Calculated properties

With DFT (PBEsol), we obtain for MgLa₂Co₂ intermetallic (Cmmm, No. 65) (spin-unpolarized) a density of electronic states g(E) within roughly 0.4 eV on either side of the Fermi level of 1.297 states/eV per atom and a total energy with respect to the ferromagnetically initialised solution of 2.87 meV per Co atom. With PBEsol+DMFT, we obtain for Sc₂TiN₃ (scandium titanium nitride) (I4/mmm, No. 139) a maximum long-time d-shell magnetic moment in the paramagnetic phase of 0.084 Bohr magnetons, a max. instantaneous d moment of 1.375 Bohr magnetons and a quasi-particle mass in units of the bare band mass of 1.110. With PBEsol+D3(BJ), we obtain for copper(I) cyanide (P6mm, No. 183) (remark: doubtful: it relaxed to a cell whose proportions differ from the given one's by over 8%) a calculated minimum direct band gap of 0.986 eV. With DFT (r2SCAN), we obtain for La₄CuO₇ (lanthanum copper oxide) (C2/m, No. 12) (at 5 GPa) a density of electronic states g(E) within roughly 0.4 eV on either side of the Fermi level of 0.061 states/eV per atom.